Calculated properties

In-Ga-O in the amorphous phase (In:Ga at. ratio 1:5), Ga atom (bonded to 4 O; 3.16 Å from the defect) (the lower in coupling of 2 such) at an O vacancy with two H 4.2 and 7.2 Å away (charge +2; as one H on metal and a hydroxyl; the missing O was bonded to 3 Ga; the metals nearest to the vacant site are Ga at 1.9 Å, Ga at 2.2 Å, Ga at 2.3 Å, Ga at 3.0 Å and Ga at 3.0 Å) by HSE06 on r2SCAN geometries (remark: such values missed their lab check; a learned potential made the glass) → quadrupole interaction constant C_Q of the ⁷¹Ga nucleus -20.8 MHz
amorphous Ga-Zn oxide (Ga:Zn = 5:1), Ga atom (bonded to 4 O; 3.94 Å from the defect) at an O vacancy (charge +2; the missing O was bonded to 3 Ga; nearest metals Ga at 1.9 Å, Ga at 2.2 Å, Ga at 2.3 Å, Ga at 3.0 Å and Ga at 3.5 Å) by r²SCAN (remark: such values missed their lab check; a learned potential made the glass; the sign means little, as η is near 1) → quadrupole interaction constant C_Q of the ⁷¹Ga nucleus 16.6 MHz, asymmetry η_Q of the quadrupole coupling tensor 0.99